crystal, space group, case, functional, remark, result
monoclinic Sn2NbS6, #12, -, HISS, -, mean density of states in a window of roughly ±0.4 eV centred on EF 0.163 states/eV per atom
Al3GaN3Sb, -, "neutral Sb monovacancy in a sheet, 32-atom supercell, referenced to the pure elements", r²SCAN, -, defect formation enthalpy ΔHf 0.06 eV
MoCo2Pt, -, "(100) film, about 7 Å thick, with Ir for the outermost Co", HSE06, doubtful, work function 5.16 eV
monoclinic SnCdSiO5, #15, -, TASK, -, calculated width of the largest electronic gap close to EF 4.248 eV; calculated E_LUMO − E_HOMO 4.248 eV
Cs2Cu2ZrTe4, C222, "Sc substituting for Zr, 1 in 4", HSE06, doubtful: it includes the strain energy of another functional's geometry, substitution energy 0.58 eV
tetragonal AlCo6Ge, #123, -, PBEsol, -, a-axis length 3.961 angstrom; unit-cell parameter c 5.608 angstrom
HgZn4Te5, I-4m2, -, WC, -, me* 0.06 m0
hexagonal Ta5Si3N, #193, -, SCAN+rVV10, -, mean density of states in a window of roughly ±0.4 eV centred on EF 0.349 states/eV per atom
SiS2, Pna21, "(100) surface, 11.7 Å film", PBEsol, -, valence band maximum below the vacuum level 6.23 eV
orthorhombic Mo2WTa, #71, "(010) face, 6.7 Å slab", r2SCAN+SOC, -, mean density of states in a window of roughly ±0.2 eV centred on EF 0.965 states/eV per atom
CdZn2Se2Te, P3m1, "(11-20) surface, 4.2 Å film", PBEsol, -, valence band maximum below the vacuum level 5.65 eV
cubic Al2Y6O, #225, "(111) face, 21.8 Å slab", r²SCAN, -, work function 3.57 eV
orthorhombic VZnO3, #63, "(010) face, 15.2 Å slab", PBEsol, -, specific surface energy 0.75 J m-2
tetragonal FeYC, #131, "La-for-Y substitution, site fraction 1/8", HISS, -, mean density of states in a window of roughly ±0.4 eV centred on EF 0.219 states/eV per atom; spin polarisation in the vicinity of the Fermi level 16.33 %; net spin magnetic moment per cell 23 μ_B; largest atomic spin magnetic moment 2.750 μ_B
tetragonal Rh2Mg2Sr, #127, -, LDA, doubtful: it includes the strain energy of another functional's geometry, formation energy -0.27 eV atom⁻¹
tetragonal Pd2LaGeSb, #129, "(110) face, 4.5 Å slab", r²SCAN, -, ⟨dNN⟩ 2.666 angstrom; extent of the slab's atomic coordinates along the surface normal 2.992 angstrom; minimum interatomic distance 2.526 angstrom